First-principles data

Within RPBE ΔSCF on r2SCAN+rVV10 geometries, a surface Ta atom (bonded to 5 N, and to Cl of the adsorbate; 0.6 Å below the adsorbate-free surface's top heavy atom; one of 4 alike) beside intact adsorbed HfCl4 on bare cubic TaN(100), distorted (coverage 0.65 per nm²) (remark: its lab check passed, but had no case like this; the thin slab distorts; the surface is metastable, as it has a lower form; the slab is probably too thin, so it may be 0.4 eV off) is found to have a ΔBE(Ta 4f7/2) vs. the substrate peak of -0.22 eV.